compound; space group; system; functional; remark; result
O substituting for N in a stack of amorphous Ta2O5 sandwiched between TiN(001) electrodes; -; in the electrode's outer plane at interface 1, at a site bonded to 1 Ta + 5 Ti, 8.6×10¹³ per cm²; LAK; "one site in one model; not checked against measurements"; formation energy with EF at the electrode Fermi level, relative to O2 and N2 molecules -1.69 eV
low-density a-InGaZnO4 model with ρ = 5.24 g·cm⁻³; -; "Ga atom (bonded to 4 O; 3.33 Å from the defect) at an O vacancy holding one H (charge +1; as H on metal; the missing O was bonded to 1 In, 1 Ga and 1 Zn; nearest metals Zn at 1.8 Å, In at 2.0 Å, Ga at 2.8 Å, Zn at 3.0 Å and Zn at 3.3 Å)"; DFT-r2SCAN; "not checked against measurements; a learned potential made the glass; the structure isn't a minimum in HSE06; without the cell's charged background, about 0.2 eV higher per unit of positive charge; with the core hole its sign may differ"; "initial-state ΔBE(Ga 1s) vs. the Ga mean in the defect-free film -0.27 eV; change in the atom's initial-state Ga 1s binding energy on introducing the defect 0.02 eV"
MoCl + H channel of gas-phase MoHCl dissociation; -; -; CCSD(T)//ωB97X-D3(BJ); not checked against measurements; bond dissociation energy D_0 2.45 eV
2H-MoS2; P63/mmc; interstitial Pt; DFT-HSE06; "a lower state may be missing; a further charge may be stable; this method missed its lab check"; only stable charge state 0.00 e